At the PBEsol level, a neutral Sb-on-S antisite defect (Sb_{S}) (next to 1 Cu and 1 S) in Rb2Ba3Cu2Sb2S10 [C2/m] (38 atoms per supercell, pure elements as reference) (remark: doubtful: it relaxed to a cell whose proportions differ from the given one's by over 8%) shows an E_f of 1.81 eV. At the SG4 level, the (110) Pd2AuSn4 surface [C2/m] (11.2 Å slab) shows a calculated band gap of 0.00 eV. According to B3LYP, Co incorporated on the Fe sublattice (Co_{Fe}) in Ca2LaFeO6 [R-3] (1/4 substitution) (remark: not the ground state) has a calculated E_gap (HOMO-LUMO) of 1.995 eV, a M_tot per cell of 11 μ_B and a maximum spin magnetic moment on a single atom of 2.710 μ_B. According to PBEsol, Co3Tl2O8 [C2/m] has a heat of formation of -0.98 eV atom⁻¹. According to PBEsol, Fe substituting for Co in Nb2CoSi2 [C2/m] (1 in 6) has an electronic density of states near the Fermi level (within about 0.4 eV) of 0.574 states/eV per atom. At the LDA level, the (010) MgZn3SeTe3 surface [Cm] (6.4 Å slab) (remark: doubtful: it includes the strain energy of another functional's geometry) shows a surface energy γ of 0.44 J/m². At the HSE06 level, Hf incorporated on the Zr sublattice (Hf_{Zr}) in Mg2ZrPt3 [P4/mmm] (1/4 substitution) (remark: doubtful: it includes the strain energy of another functional's geometry) shows a substitution energy E_sub of -0.05 eV. At the PET-OMat-S (machine-learned potential) level, ZrAuIn [P-62m] (remark: without LO-TO splitting) shows a highest-frequency Γ mode without LO–TO splitting of 175 cm^-1. According to WC, a neutral Fe vacancy in Sr3Ag2Fe2O5S2 [I4/mmm] (28-atom cell, from the pure elements) (remark: not the ground state; doubtful: it includes the strain energy of another functional's geometry) has an E_f of 2.50 eV. At the OFR2 level, La8Ag2Al [C2/m] shows an electronic density of states near the Fermi level (within about 0.4 eV) of 1.117 states/eV per atom. According to HSE06, Au incorporated on the Ag sublattice (Au_{Ag}) in AgIn [P6/mmm] (1/18 substitution) has an electronic density of states near the Fermi level (within about 0.4 eV) of 0.319 states/eV per atom. According to M05-2X, Sc substituting for Ti in Gd2Ti2O7 [Fd-3m] (1 in 8) has a M_tot per cell of 55 μ_B and a maximum spin magnetic moment on a single atom of 6.979 μ_B. According to r2SCAN+D3(BJ), Nb2Sn3S10 [C2/m] has a lattice parameter along the a axis of 32.47 angstrom, a unit cell dimension b of 3.574 angstrom, a unit-cell edge length c of 5.802 angstrom, a crystallographic density Dx of 4.254 g cm⁻³, an average nearest-neighbor distance of 2.467 angstrom and a lattice parameter β (conventional cell) of 90.20 deg. According to optB88-vdW, Ti3Mn5 [Im-3m] has an electronic density of states near the Fermi level (within about 0.4 eV) of 0.967 states/eV per atom. According to HISS, a neutral Fe-on-Rh antisite in CrFe4Rh [F-43m] (24-atom cell) has an electronic density of states near the Fermi level (within about 0.4 eV) of 0.359 states/eV per atom, a spin polarization near the Fermi level of -20.36 %, a M_tot per cell of 65.3 μ_B and a maximum spin magnetic moment on a single atom of 3.555 μ_B. According to LDA, Br substituting for S (site 3 of 3) in a sheet of In2S3 (1 in 12) (remark: doubtful) has a M_tot per cell of 0.333 μ_B and a maximum spin magnetic moment on a single atom of 0.091 μ_B.